DFT results

Within GGA-PBEsol, intermetallic V5W2 in I4/mmm is found to have a calculated E_gap of 0.00 eV.
Within DSH, Cs3Nb2S11 (cesium niobium sulfide) in C2/c is found to have a calculated E_gap of 3.26 eV.
Within PBEsol+DMFT, Ba3FeSn2O9 in P-3m1 (-1.6% uniaxial strain along [11-20]) is found to have a calculated E_gap of 0.00 eV.
RuAu5 in C2/m was studied in N12, where its calculated E_gap equals 0.00 eV.
HfNbCS in P-3m1 was studied in r²SCAN, where its calculated E_gap equals 0.00 eV.
Co2Cu2Ni in P-1 (P-1 order with 61% unlike pairs) was studied in HSE06, where its calculated E_gap equals 0.00 eV.
LuHI2 in P63/mmc (uniaxial strain ∥ [11-20]: -0.8%) was studied in ωB97X, where its calculated E_gap equals 8.05 eV.
Mg2YAsO6 in R3 (ordering with R3 symmetry, 54% of pairs unlike) was studied in HSE06, where its calculated E_gap equals 5.67 eV.